DFT results

When Co3V2O8 in Cmc21 is calculated with r²SCAN+U, the per-atom electron population of the occupied Co(3d) states is 7.1, the VBM-referenced center of mass of the occupied Co 3d partial DOS is -2.72 eV, the per-atom electron population of the occupied V(3d) states is 2.9, the VBM-referenced center of mass of the occupied V 3d partial DOS is -4.00 eV, the per-atom electron population of the occupied O(2p) states is 4.9 and the VBM-referenced center of mass of the occupied O 2p partial DOS is -3.39 eV.

We ran r²SCAN+rVV10 on C13H15F3N2OS in P21 and found that its per-atom electron population of the occupied N(2p) states is 3.6, its VBM-referenced center of mass of the occupied N 2p partial DOS is -4.12 eV, its per-atom electron population of the occupied S(3p) states is 2.7, its VBM-referenced center of mass of the occupied S 3p partial DOS is -4.64 eV, its per-atom electron population of the occupied F(2p) states is 5.0 and its VBM-referenced center of mass of the occupied F 2p partial DOS is -6.37 eV.

When Zr5Ge3B in P63/mcm is calculated with r²SCAN, the per-atom electron population of the occupied B(2p) states is 2.4 and the centre of gravity of the occupied B 2p states with respect to the Fermi energy is -2.24 eV.

When LaSc2Zn9 in R-3m is calculated with r²SCAN, the per-atom electron population of the occupied Zn(3d) states is 10 and the centre of gravity of the occupied Zn 3d states with respect to the Fermi energy is -7.52 eV.

We ran r²SCAN on PtRhTe2 in Amm2 and found that its per-atom electron population of the occupied Pt(5d) states is 9.0, its centre of gravity of the occupied Pt 5d states with respect to the Fermi energy is -3.51 eV, its per-atom electron population of the occupied Rh(4d) states is 8.4, its centre of gravity of the occupied Rh 4d states with respect to the Fermi energy is -2.23 eV, its per-atom electron population of the occupied Te(5s) states is 1.8 and its centre of gravity of the occupied Te 5s states with respect to the Fermi energy is -12.14 eV.

When CaCuGeO4·H2O in P21/c is calculated with r²SCAN+U, the per-atom electron population of the occupied Cu(3d) states is 9.2, the VBM-referenced center of mass of the occupied Cu 3d partial DOS is -3.30 eV, the per-atom electron population of the occupied Ge(4s) states is 0.5, the VBM-referenced center of mass of the occupied Ge 4s partial DOS is -6.99 eV, the per-atom electron population of the occupied Ge(4p) states is 1.0 and the VBM-referenced center of mass of the occupied Ge 4p partial DOS is -3.98 eV.

We ran r²SCAN+U on Na3UI2Br6 in C2/m and found that its per-atom electron population of the occupied U(6d) states is 2.5, its per-atom electron population of the occupied U(5f) states is 2.7, its VBM-referenced center of mass of the occupied U 5f partial DOS is -1.84 eV, its per-atom electron population of the occupied I(5p) states is 5.7, its VBM-referenced center of mass of the occupied I 5p partial DOS is -0.32 eV and its per-atom electron population of the occupied Br(4p) states is 5.2.

When Ti2Fe4GaAl in P4/mmm is calculated with r²SCAN, the per-atom electron population of the occupied Ga(4p) states is 2.7, the centre of gravity of the occupied Ga 4p states with respect to the Fermi energy is -3.32 eV, the per-atom electron population of the occupied Al(3p) states is 2.6 and the centre of gravity of the occupied Al 3p states with respect to the Fermi energy is -3.16 eV.

When BiFeOTe2 in P1 is calculated with r²SCAN, the per-atom electron population of the occupied Bi(6s) states is 1.8, the centre of gravity of the occupied Bi 6s states with respect to the Fermi energy is -10.76 eV, the per-atom electron population of the occupied Bi(6p) states is 1.9, the centre of gravity of the occupied Bi 6p states with respect to the Fermi energy is -4.32 eV, the per-atom electron population of the occupied Fe(3d) states is 6.4 and the centre of gravity of the occupied Fe 3d states with respect to the Fermi energy is -3.20 eV.

When Sr2Ca3P4 in P21/c is calculated with r²SCAN, the per-atom electron population of the occupied P(3p) states is 4.7 and the VBM-referenced center of mass of the occupied P 3p partial DOS is -1.71 eV.

We ran r²SCAN on K4Pb3O8 in R-3m and found that its per-atom electron population of the occupied K(3p) states is 5.9, its VBM-referenced center of mass of the occupied K 3p partial DOS is -11.92 eV, its per-atom electron population of the occupied Pb(6s) states is 1.0, its VBM-referenced center of mass of the occupied Pb 6s partial DOS is -6.52 eV, its per-atom electron population of the occupied Pb(6p) states is 0.9 and its VBM-referenced center of mass of the occupied Pb 6p partial DOS is -2.75 eV.

We ran r²SCAN on TbPdSn in Pnma and found that its per-atom electron population of the occupied Sn(5p) states is 3.0 and its centre of gravity of the occupied Sn 5p states with respect to the Fermi energy is -2.58 eV.

When PdSe in P42/mmc is calculated with r²SCAN, the per-atom electron population of the occupied Pd(4d) states is 9.0, the centre of gravity of the occupied Pd 4d states with respect to the Fermi energy is -2.33 eV, the per-atom electron population of the occupied Se(4p) states is 4.4 and the centre of gravity of the occupied Se 4p states with respect to the Fermi energy is -3.23 eV.

When Ca2Mn2Si4O11(OH)4·2H2O in C2 is calculated with r²SCAN+U, the per-atom electron population of the occupied O(2p) states is 5.1 and the VBM-referenced center of mass of the occupied O 2p partial DOS is -4.27 eV.

When La3Pt4In2Ge2 in P-3m1 is calculated with r²SCAN, the per-atom electron population of the occupied In(5s) states is 1.2, the centre of gravity of the occupied In 5s states with respect to the Fermi energy is -5.57 eV, the per-atom electron population of the occupied In(5p) states is 1.9, the centre of gravity of the occupied In 5p states with respect to the Fermi energy is -3.24 eV, the per-atom electron population of the occupied Ge(4s) states is 1.4 and the centre of gravity of the occupied Ge 4s states with respect to the Fermi energy is -8.56 eV.

We ran r²SCAN on ScCo2ZnGe2 in P-3m1 and found that its per-atom electron population of the occupied Ge(4s) states is 1.5, its centre of gravity of the occupied Ge 4s states with respect to the Fermi energy is -9.44 eV, its per-atom electron population of the occupied Ge(4p) states is 3.3 and its centre of gravity of the occupied Ge 4p states with respect to the Fermi energy is -3.74 eV.